Formula; Case; Functional; Remark; Lower bound on the orders of magnitude by which uptake is faster on W(110) than on Si3N4 at 150 °C; Lower bound on the orders of magnitude by which uptake is faster on W(110) than on Si3N4 at 250 °C; Lower bound on the orders of magnitude by which uptake is faster on W(110) than on Si3N4 at 350 °C; Upper bound of log_10(r_W(110)/r_Si3N4), r = uptake rate, at 150 °C; Upper bound of log_10(r_W(110)/r_Si3N4), r = uptake rate, at 250 °C; Upper bound of log_10(r_W(110)/r_Si3N4), r = uptake rate, at 350 °C
bare W(110) versus amorphous Si3N4 with 4.3 NH2 and 4.3 NH per nm²; "initial uptake of tris(dimethylamino)silane after the inhibitor (dimethylamino)trimethylsilane (100 Pa; a full layer wherever it stays), 10 Pa precursor partial pressure"; transition-state theory on r2SCAN+rVV10 (no better than guessing on published processes); "this method missed its lab check on sticking probabilities; first steps on ideal surfaces, not a film's selectivity; one patch of a glass that a learned potential made; the limits are for a further step that takes 1 s or no time; the reference surface relaxed to a lower form; the slab has a lower form; this approach missed its lab check on selectivity; uptake on W(110) may be too high"; -15.2; -15.1; -15.0; -3.9; -3.4; -3.1